{"formula": "Zr5CN4(010) surface", "sg": "Immm", "case": "4.6 Å thick film", "xc": "HSE06", "theoretical energy gap [eV]": 0.00}
{"formula": "CuNi2PdSc4", "sg": "R-3m", "xc": "r2SCAN+SOC", "N(E) within ~0.4 eV of E_F [states/eV per atom]": 0.645}
{"formula": "Cu2NiPt", "sg": "I4/mmm", "case": "rhodium-on-nickel substitution, site fraction 1/8", "xc": "vdW-DF-C09", "remark": "doubtful: it includes the strain energy of another functional's geometry", "substitution energy [eV]": 0.45}
{"formula": "LaNaSe2", "sg": "R-3m", "case": "neutral missing lanthanum atom, 52-atom simulation cell", "xc": "r2SCAN+rVV10", "net spin magnetisation per cell [μB]": 3, "largest local magnetic moment (spin contribution) [μB]": 0.357}
{"formula": "RuPu(110) surface", "sg": "Pm-3m", "case": "14.1 Å thick film", "xc": "GGA-PBEsol", "remark": "doubtful", "γ_surf [J/m²]": 1.35}
{"formula": "InBiS2", "sg": "C2/m", "case": "(010) surface, 3.7 Å film", "xc": "SevenNet-l3i5 (machine-learned potential)", "γ_surf [J/m²]": 0.16}
{"formula": "SnGe6Si", "sg": "Cm", "case": "neutral missing tin atom (next to 2 Ge and 2 Si), 32-atom supercell, elemental reference states", "xc": "revTPSS", "remark": "doubtful: it includes the strain energy of another functional's geometry", "formation energy E_f [eV]": 2.48}
{"formula": "AuZn5", "sg": "P21/m", "xc": "HSE06", "N(E) within ~0.4 eV of E_F [states/eV per atom]": 0.215}
{"formula": "Sc7Ge2Te2", "sg": "Imm2", "xc": "vdW-DF3-opt2", "N(E) within ~0.4 eV of E_F [states/eV per atom]": 1.040}
{"formula": "Th2S2SeH2", "case": "tellurium-on-selenium substitution in a sheet, site fraction 1/4", "xc": "r2SCAN+D4", "EA [eV]": 4.30}
{"formula": "fluorite-type Sn2Pt", "case": "iridium-on-platinum substitution, site fraction 1/8", "xc": "GGA-PBEsol", "substitution energy [eV]": 0.39}
{"formula": "Ga5YLa4(110) surface", "sg": "P4/mmm", "case": "5.2 Å thick film", "xc": "r2SCAN+SOC", "vacuum work function [eV]": 2.82}
{"formula": "PdSc", "sg": "Pm-3m", "xc": "GGA-PBEsol", "N(E) within ~0.4 eV of E_F [states/eV per atom]": 0.709}
{"formula": "AuCs4HCl2", "sg": "P2/m", "case": "selenium-on-chlorine substitution (site 1 of 2), site fraction 1/8", "xc": "r2SCAN+rVV10", "remark": "doubtful: it includes the strain energy of another functional's geometry", "substitution energy [eV]": 3.25}
{"formula": "orthorhombic NiGe(010) surface", "case": "6.9 Å thick film", "xc": "r²SCAN", "γ_surf [J/m²]": 1.60}
{"formula": "Y4SeS2(10-11) surface", "sg": "R-3m", "case": "16.6 Å thick film", "xc": "HSE06", "N(E) within ~0.2 eV of E_F [states/eV per atom]": 0.471}
{"formula": "WNb2Si3Ge3", "sg": "C2", "xc": "mBEEF", "N(E) within ~0.4 eV of E_F [states/eV per atom]": 0.321, "formation energy referenced to the C222 phases of Nb2WSi6 and Nb2WGe6 [meV per atom]": 29.74}
{"formula": "D019 YMg3", "case": "neutral antisite magnesium on the yttrium sublattice, 24-atom simulation cell", "xc": "HSE06", "N(E) within ~0.4 eV of E_F [states/eV per atom]": 0.573}
{"formula": "Al3CuAg4(110) surface", "sg": "P2/m", "case": "7.4 Å thick film", "xc": "HSE06", "vacuum work function [eV]": 4.51}
{"formula": "GaInAu3Sb", "sg": "P2_1/m", "xc": "HSEsol", "N(E) within ~0.4 eV of E_F [states/eV per atom]": 0.313}
{"formula": "CuTlF3(100) surface", "sg": "I4/mcm", "case": "5.9 Å thick film", "xc": "GGA-PBEsol", "vacuum work function [eV]": 6.22}
{"formula": "Rh2RuTa", "sg": "P4/mmm", "case": "neutral hydrogen interstitial defect, 32-atom supercell, elemental reference states", "xc": "TM", "remark": "doubtful: it includes the strain energy of another functional's geometry", "formation energy E_f [eV]": -0.26}
{"formula": "RhIr2Fe", "case": "slab cut parallel to the (100) plane, ~8 Å slab cut parallel to {110} of the tetragonal parent structure, with Cr occupying the outermost Fe sites", "xc": "HSE06", "N(E) within ~0.2 eV of E_F [states/eV per atom]": 0.682, "spin polarization P close to the Fermi level [%]": 14.81, "largest local magnetic moment (spin contribution) [μB]": 3.581}
{"formula": "CsMg2Cd2As3", "sg": "Pmmm", "xc": "M11", "theoretical maximum gap around the Fermi energy [eV]": 5.324, "theoretical ε(lowest unoccupied) − ε(highest occupied) [eV]": 5.324}